Computed values

Cu2 Te4 W1 [I-42m]
functional: r²SCAN
net spin moment: 0.0 μ_B/atom

Ca7 Cu8 Ni1 O16 [Fmm2]
functional: r2SCAN+U
net spin moment: 0.0 μ_B/atom

Ge6 Ni23 Se4 [Cm]
functional: r2SCAN+rVV10
net spin moment: 0.0 μ_B/atom

Mn1 Zn1 Zr2 [Fm-3m]
functional: r²SCAN
net spin moment: 0.5 μ_B/atom

O6 W1 Zn3 [C2/c]
functional: r2SCAN+rVV10
net spin moment: 0.0 μ_B/atom

L12 Ti3Al
functional: r²SCAN
net spin moment: 0.0 μ_B/atom

In2 O5 Si2 [Ibam]
functional: r²SCAN
net spin moment: 0.0 μ_B/atom

AgAlSi2As4 [I-4]
functional: r²SCAN
net spin moment: 0.0 μ_B/atom